According to HSE06+D3(BJ), a sheet of TiSbSe4 (space group C2/m) (number of layers: 1) (remark: doubtful) has a work function of 5.60 eV.
According to PBEsol, the (001) surface of Fe4B3 (space group C2/c) (11.1 Å film) has a work function of 4.64 eV.
At the PBEsol level, the (110) surface of Zr2FeIn (space group P4/mmm) (11.1 Å film) shows a work function of 4.05 eV.
According to AM05, Fe5B2(100) surface (space group Cmmm) (film 7.2 angstroms in thickness) has a work function of 4.01 eV.
At the PBEsol level, ScRh4(110) surface (space group I4/m) (film 4.3 angstroms in thickness) shows a work function of 4.62 eV.
At the HSE06 level, Ni5Al3(100) surface (space group Pbam) (film 9.9 angstroms in thickness) shows a work function of 4.39 eV.
According to HISS, Zr3Ti2TaN6(010) surface (space group C2/m) (film 9.4 angstroms in thickness) has a work function of 2.43 eV.
According to WC, Sn substituting for Ga (next to 1 Ga and 3 Te) in a sheet of Ga2TeS (1 in 18) (remark: doubtful) has a work function of 3.84 eV.
According to HISS+SOC, the (110) surface of PdAu2Sn2Sb2 (space group C2/m) (11.8 Å film) has a work function of 4.61 eV.
According to HISS, a (001) film of ZrTa8Nb2 (~7 Å thick, indexed on the ordered crystal's axes, outermost Ta replaced by V) has a work function of 3.83 eV.
At the TM level, ZrNiSi(001) surface (space group P4/nmm) (film 12.7 angstroms in thickness) shows a work function of 3.05 eV.
According to HSE12s, the (10-10) surface of Al5Si (space group P-62m) (8.4 Å film) has a work function of 4.21 eV.
According to WC, Y2PdAuAl4(010) surface (space group Amm2) (film 8.7 angstroms in thickness) has a work function of 3.70 eV.
At the r²SCAN level, MoPt5(10-10) surface (space group P-62m) (film 12.4 angstroms in thickness) shows a work function of 5.32 eV.
At the r²SCAN level, Sc2HfIn3(101) surface (space group P4/mmm) (film 9.2 angstroms in thickness) shows a work function of 3.62 eV.
According to optB88-vdW, the (100) surface of AuSnBi2 (space group Pmmn) (5.9 Å film) has a work function of 4.38 eV.
At the LDA level, Hf4AuGeN2(11-20) surface (space group P-6m2) (film 4.8 angstroms in thickness) shows a work function of 3.30 eV.
At the WC level, NaGeSb(10-10) surface (space group P63mc) (film 13.9 angstroms in thickness) shows a work function of 3.75 eV.
At the r²SCAN level, the (10-11) surface of Hf2Zr3N4 (space group P-3m1) (8.2 Å film) shows a work function of 3.37 eV.
According to PBEsol, the (0001) surface of Ti2VMo2 (space group R-3m) (4.5 Å film) has a work function of 3.63 eV.
According to r²SCAN, LaYAgAl(110) surface (space group P4mm) (film 7.6 angstroms in thickness) has a work function of 3.15 eV.
At the HSE06 level, the (110) surface of CaLaNiCu (space group Amm2) (4.3 Å film) shows a work function of 2.61 eV.
At the HSE06 level, the (110) surface of Ta4Nb2C5 (space group C2/m) (9.0 Å film) shows a work function of 3.49 eV.
At the BLYP level, the (001) surface of YPt2Ge (space group Pnma) (8.3 Å film) shows a work function of 3.16 eV.
According to HISS, the (110) surface of Ta5W4 (space group I4/mmm) (13.7 Å film) has a work function of 5.13 eV.
According to vdW-DF3-opt1, Pt2AuZn7(11-20) surface (space group P3m1) (film 4.3 angstroms in thickness) has a work function of 4.51 eV.
At the HSE06 level, a (11-20) film of PtPd2Te6 (about 10 Å thick ({10-10} on the underlying hexagonal axes)) (remark: doubtful: this k-mesh is coarse for a metal) shows a work function of 5.02 eV.
At the r2SCAN+rVV10 level, the (110) surface of MgRuCoSi (space group F-43m) (6.2 Å film) shows a work function of 4.32 eV.
At the HISS level, the (100) surface of NpPd2Si2 (space group I4/mmm) (4.0 Å film) (remark: not the ground state) shows a work function of 4.29 eV.
At the TASK level, RuAl2(001) surface (space group Fddd) (film 4.4 angstroms in thickness) (remark: doubtful) shows a work function of 4.28 eV.
According to r²SCAN, Ti5WCo4(110) surface (space group P4/mmm) (film 4.3 angstroms in thickness) has a work function of 4.14 eV.
According to HSE06, Ti5Rh4Pt(110) surface (space group P4/mmm) (film 8.2 angstroms in thickness) has a work function of 4.33 eV.